Computed values

formula & theory & remark & bond dissociation energy at 0 K [eV] \\
\hline
gas-phase dissociation Mn(MeCp)(CO) → Mn(CO) + MeCp & r²SCAN-D4//ωB97X-D3(BJ) & not checked against measurements; a ligand is only loosely held, with no true bond & 3.84 \\
the gas-phase dissociation B(NH2)3 → B(NH2)2 + NH2 & CCSD(T)//ωB97X-D3(BJ) & not checked against measurements & 5.33 \\